| compound | symmetry | method | remark | highest zone-center phonon [cm-1] |
|---|---|---|---|---|
| BaIrLa2O8 | #10 | r2SCAN | without LO-TO splitting | 906 |
| barium zinc ruthenium oxide (Ba3ZnRu2O9) | #164 | r2SCAN | without LO-TO splitting | 729 |
| samarium iridium oxide (Sm3IrO7) | #6 | r2SCAN | has imaginary modes; without LO-TO splitting | 724 |
| thallium silver selenide (TlAgSe) | #62 | r2SCAN | without LO-TO splitting | 155 |
| Ba5Os3O15Cl | P63cm | r2SCAN | without LO-TO splitting | 937 |
| terbium mononitride (TbN) | #225 | r2SCAN | without LO-TO splitting | 124 |
| As2BaO11Ta2 | #166 | r2SCAN | has imaginary modes; without LO-TO splitting | 1067 |
| CaPb2UO6 | P21/c | r2SCAN | without LO-TO splitting | 700 |
| CsNi(CN)2Br | I4/mmm | r2SCAN | without LO-TO splitting | 2217 |
| Tl2Co(H2P2O7)2·2H2O | #2 | r2SCAN+U | without LO-TO splitting | 3405 |
| YPdGa2 intermetallic | #63 | r2SCAN | without LO-TO splitting | 224 |
| ordered CdTe0.75Se0.25 | #160 | r2SCAN+rVV10 | without LO-TO splitting | 186 |